Simulation summary

In4GaP2Sb3 in R3m, +0.8% uniaxial strain along [0001] by PET-OMat-S (machine-learned potential) -> volume per atom 31.1 Å³/atom
Nd2Zn3Tl3 intermetallic in Pmmm, -0.8% (010) biaxial strain by PET-OMat-S (machine-learned potential) -> volume per atom 24.4 Å³/atom
RuNi2Si6 in P-3m1 by SCAN -> volume per atom 13.5 Å³/atom
RuCoAl2 intermetallic in I4/mmm by MACE-MPA-0 (machine-learned potential) -> volume per atom 12.7 Å³/atom